DFT results

compound; space group; case; theory; remark; result
TiV2Ta3Ge3; Amm2; -; PBEsol; -; total magnetic moment per atom 0.2 μ_B/atom
Y₄ScAu₅; P4/mmm; -; vdW-DF3-opt2; -; DOS near E_F (about ±0.2 eV) 0.661 states/eV per atom
KCuH₂; I4̄2d; neutral hydrogen monovacancy, 32-atom cell; PBE0; doubtful; calculated widest band gap in the vicinity of the Fermi level 1.512 eV
Pu₂Ni₂Sn; P4/mbm; -; PBEsol+SOC; not the ground state; total magnetic moment per atom 1.8 μ_B/atom